Simulation summary

Ba3SrZn2W2O12 (R3m), V_Zn center, at (0, 0, 0.63) on Wyckoff site 3a, growth optimized to form this defect | r2SCAN with HSE06 band edges | formation energy with Fermi level at valence band top (charge +2) 0.96 eV | formation energy with Fermi level at valence band top (charge +1) 2.07 eV | formation energy with Fermi level at valence band top (charge 0) 3.97 eV | formation energy with Fermi level at valence band top (charge -2) 5.43 eV
GeAsSe (Pnna), N on Se's site, in the growth that favours it most | r2SCAN+rVV10 with HSE06 band edges | formation energy with Fermi level at valence band top (charge +1) 2.56 eV | formation energy with Fermi level at valence band top (charge 0) 2.93 eV | formation energy with Fermi level at valence band top (charge -1) 3.70 eV
MgAl2Se4 (R-3m), V_Al center, at the chemical potential limit most favorable to the defect | r2SCAN+rVV10 with HSE06 band edges (remark: further charges may be stable) | formation energy with Fermi level at valence band top (charge +1) 1.04 eV | formation energy with Fermi level at valence band top (charge 0) 1.77 eV | formation energy with Fermi level at valence band top (charge -1) 2.40 eV | formation energy with Fermi level at valence band top (charge -2) 3.42 eV | formation energy with Fermi level at valence band top (charge -3) 4.68 eV
ScInSe2 (R3m), N_Se center, at (0, 0, 0.6) on Wyckoff site 3a, growth optimized to form this defect | r2SCAN+rVV10 with HSE06 band edges | formation energy with Fermi level at valence band top (charge 0) 0.89 eV | formation energy with Fermi level at valence band top (charge -1) 0.89 eV
chalcopyrite-type CuPN2, Ag_Cu center, in equilibrium with the host's decomposition products | r2SCAN with HSE06 band edges | formation energy with Fermi level at valence band top (charge +1) 0.91 eV | formation energy with Fermi level at valence band top (charge 0) 1.01 eV
Ca5Si2N6 (C2/m), O_N center, Wyckoff position 8j (0.24, 0.15, 0.86), chemical potential limit giving the lowest defect formation energy | r2SCAN with HSE06 band edges | formation energy with Fermi level at valence band top (charge +1) -1.26 eV | formation energy with Fermi level at valence band top (charge -1) 5.82 eV
AgBi2InS5 (Cmc21), Sn_In center, at the chemical potential limit most favorable to the defect | r2SCAN with HSE06 band edges | formation energy with Fermi level at valence band top (charge +1) -0.72 eV | formation energy with Fermi level at valence band top (charge 0) 0.46 eV | formation energy with Fermi level at valence band top (charge -1) 1.44 eV
Y4GeTe4 (C2/m), V_Ge center, at the chemical potential limit most favorable to the defect | r2SCAN+rVV10 with HSE06 band edges (remark: further charges may be stable) | formation energy with Fermi level at valence band top (charge +4) 2.79 eV | formation energy with Fermi level at valence band top (charge +3) 2.06 eV | formation energy with Fermi level at valence band top (charge +2) 1.87 eV